DFT results

formula & space group & case & functional & conduction-band effective mass [m0] \\
\hline
ordered Al₀.₅In₀.₅GaO₃ & #146 & - & GGA-PBEsol & 0.23 \\
ordered MoS₀.₅Se₁.₅ & - & two-dimensional crystal, in-plane εxx = εyy = +0.75% & GFN1-xTB (tight binding) & 0.57 \\
ordered ZnS₀.₈Se₀.₂ & #119 & +2.4% biaxial strain parallel to (001), zero out-of-plane strain & r²SCAN & 0.17 \\
Hg1 S3 Zn2 & #156 & (0001) plane strained biaxially by +0.5% & GGA-PBEsol & 0.10 \\